Within hybrid DFT (HSE06), an Al atom (bonded to 3 O at 1.81 to 1.82 Å and 1 Zr at 2.89 Å; 1.6 Å from the defect's centre; 1.2 Å into the amorphous Al2O3 from the interface) at an O vacancy (charge 0; 0.5 Å into the amorphous Al2O3 from the interface) in a stack of amorphous ZrO2 on amorphous Al2O3 (remark: one small model of the interface) is found to have a ground-state IAO charge of Al of 0.73 e.
An Al atom (bonded to 4 O at 1.77 to 2.01 Å and 1 N at 2.01 Å; bonded to the added N; 0.1 Å into the amorphous InGa3Zn2O8 from the interface) at N on O's site with added H (charge 0; 1.0 Å into the amorphous InGa3Zn2O8 from the interface) in a stack of amorphous Al$_{2}$O$_{3}$/amorphous InGa$_{3}$Zn$_{2}$O$_{8}$ heterostructure was studied in hybrid DFT (HSE06) (remark: one small model of the interface), where its ground-state IAO charge of Al equals 1.24 e.